compound  space group  system  functional  remark  result
Mn$_3$Co$_2$(0 0 1) slab  C2/m, No. 12  11.6 Å thick film  PBEsol  doubtful  mean nearest-neighbour distance 2.378 Å; vertical distance between the film's topmost and bottommost nuclei 10.76 Å; min. internuclear distance 2.319 Å
Co$_3$PtNi$_2$  -  (100) slab, ca. 11 Å thick, in the ordered crystal's own setting, outermost Ni sites occupied by Pd  PBEsol  -  mean nearest-neighbour distance 2.427 Å; z$_{max}$ − z$_{min}$ of the atomic positions 10.28 Å; substituent–host nearest-neighbor distance in the film 2.499 Å
Nb2PdSi2  P4/mbm  (101) surface, 12.7 Å film  r²SCAN  -  mean nearest-neighbour distance 2.453 Å; vertical distance between the film's topmost and bottommost nuclei 11.90 Å; min. internuclear distance 2.334 Å
MgRuCoGe(1 1 0) slab  F$\bar{4}$3m, No. 216  14.6 Å thick film  r²SCAN  -  mean nearest-neighbour distance 2.519 Å; vertical distance between the film's topmost and bottommost nuclei 13.42 Å; min. internuclear distance 2.434 Å
Ni$_2$SnAs(0 0 1) slab  Pmmn, No. 59  13.0 Å thick film  r²SCAN  -  mean nearest-neighbour distance 2.412 Å; vertical distance between the film's topmost and bottommost nuclei 11.83 Å; min. internuclear distance 2.308 Å
Nb$_2$CSb(11$\bar{2}$0) slab  R$\bar{3}$m, No. 166  8.2 Å thick film  r²SCAN  -  mean nearest-neighbour distance 2.355 Å; vertical distance between the film's topmost and bottommost nuclei 7.078 Å; min. internuclear distance 2.106 Å
YPtNi(10$\bar{1}$0) slab  P$\bar{6}$2m, No. 189  17.6 Å thick film  r²SCAN  -  mean nearest-neighbour distance 2.605 Å; vertical distance between the film's topmost and bottommost nuclei 16.30 Å; min. internuclear distance 2.554 Å
TaRu$_3$Ge$_2$  -  (101) slab, ca. 11 Å thick, in the ordered crystal's own setting, outermost Ru sites occupied by Pd  PBEsol  -  mean nearest-neighbour distance 2.546 Å; z$_{max}$ − z$_{min}$ of the atomic positions 10.58 Å; substituent–host nearest-neighbor distance in the film 2.521 Å